DFT results

Calculations on the HfCoNiSi<sub>2</sub>(100) surface in I-4m2 (3.7 Å thick layer) with vdW-DF-cx yield an E<sub>surf</sub> of 2.59 J m⁻². With PBE+D3(BJ), we obtain for an In substitutional on Sn (InSn) (site 2 of 2) in TiSn<sub>2</sub>NbS<sub>8</sub> in P3m1 (1-in-6 replacement) an electronic density of states near the Fermi level (within about 0.4 eV) of 0.366 states/eV per atom.